DFT results

SnPtS4 (tin platinum sulfide) (C2/m) was studied in PBE+D3(BJ) (remark: doubtful), where its hole mass (harmonic mean over directions) equals 0.590 m_e.
Pb2ZrTiO6 (Pmm2) was studied in GGA-PBEsol (remark: without LO-TO splitting), where its highest zone-center phonon equals 714 cm⁻¹.